DFT results

VCu3 (Pm-3m, #221), at the lattice parameters of VIr3
functional: DFT-r2SCAN
D(E) averaged from about 0.2 eV below to about 0.2 eV above E_F: 0.492 states/eV per atom
Fermi-surface average of v_F: 4.184 10⁵ m/s
degree of spin polarisation around E_F: 2.49 %
highest spin magnetic moment among all atomic sites: 2.460 μ_B

IrSnSe4 (P2/m, #10)
functional: HSE06+D3(BJ)
D(E) averaged from about 0.2 eV below to about 0.2 eV above E_F: 0.250 states/eV per atom
Voigt–Reuss–Hill shear modulus: 41.51 GPa
aggregate Young's modulus Y (VRH): 105.3 GPa
Hill-averaged Poisson ratio: 0.269
longitudinal sound velocity v_l (polycrystalline): 3.956 km/s
polycrystalline shear wave velocity: 2.225 km/s

Mg2CdSnSe4 (Pmm2)
functional: DFT-PBEsol
softest optical mode frequency at q = 0 (negative if unstable): 49.53 1/cm

Th2NAsO (Cm, #8)
functional: r2SCAN+rVV10
hole effective mass (harmonic mean over directions): 0.795 m_0
configurational energy (P3m1 ordering taken as zero): 1.561 meV per atom